tetragonal zircon bismuth vanadium tetraoxide, substitutional cobalt impurity at the bismuth site (Co_Bi), dopant: Co, 25%; r2SCAN; net μ_spin per cell 4 Bohr magnetons; largest local magnetic moment (spin contribution) 2.879 Bohr magnetons
triclinic W₂CuCaO₈ (space group P1̄), neutral interstitial hydrogen (Hᵢ), calculated in a cell of 36 atoms; r2SCAN; maximum host-atom displacement Δr_max 0.247 Å
(110)-oriented rutile ruthenia surface, 6.3 Å thick; HSE06; E_vac − E_F 6.20 eV; vs experiment: RuO2 (P42/mnm): work function = 4.9 eV
orthorhombic MgCa₂S₃ (space group Immm); HSE06+BSE; lowest direct exciton binding energy 0.385 eV; optical gap (lowest bright exciton) 3.886 eV; optical reflectivity at a wavelength of 589 nm 16.89 %; refractive index at 589 nm 2.396
orthorhombic Cs₄HBr₃ (space group Cmmm), substitutional tellurium impurity at the bromine site (TeBr) (site 1 of 2), dopant: Te, 16.7%; MS2; net μ_spin per cell 1 Bohr magnetons; largest local magnetic moment (spin contribution) 0.423 Bohr magnetons
(110)-oriented tetragonal ordered Zr₀.₅Ti₀.₅Pd surface (space group P4/mmm), 10.8 Å thick; PBEsol; surface energy 1.73 J m⁻²
Ba2GeBi5 (space group I4mm), neutral Bi vacancy (5-fold site), 32-atom cell; GAM; electronic density of states near the Fermi level (within about 0.4 eV) 0.496 states/eV per atom
orthorhombic InSb₃S₆ (space group Cmc2₁), two-dimensional (2D) nanosheet, 2-layer slab; rVV10; theoretical energy gap 1.31 eV
alpha-tin(II) oxide (space group P4/nmm), substitutional bromine impurity at the oxygen site (BrO), 1 out of 16; r2SCAN; electronic density of states near the Fermi level (within about 0.4 eV) 0.108 states/eV per atom
(110)-oriented tetragonal GaPdNb surface (space group I4mm), 6.1 Å thick; HISS (remark: doubtful: it includes the strain energy of another functional's geometry); surface energy 1.97 J m⁻²
(010)-oriented monoclinic zirconium(IV) oxide surface (space group C2/m), 11.8 Å thick; vdW-DF3-opt1; electron affinity χ 2.90 eV; vs experiment: ZrO2 (phase not stated): electron affinity = 2.4 eV
trigonal ZnCaO₂ (space group P3₁21); r2SCAN+D3(BJ); volume per atom 13.6 A^3/atom
rhombohedral W₂Mo₃Al₂ (space group R3̄m); LDA; theoretical energy gap 0.00 eV
(100)-oriented orthorhombic PtIrZr₂Si₂ surface (space group Pmn2₁), 5.8 Å thick; r2SCAN+rVV10+SOC; surface energy 2.73 J m⁻²
orthorhombic Ti₃NbO₈ (space group Immm); OFR2; electronic density of states near the Fermi level (within about 0.4 eV) 0.491 states/eV per atom
tetragonal In₂PBi (space group I4̄2d), neutral bismuth vacancy defect (VBi), calculated in a cell of 32 atoms; r2SCAN; average outward breathing displacement of the defect's nearest neighbours -0.321 Å; maximum host-atom displacement Δr_max 0.345 Å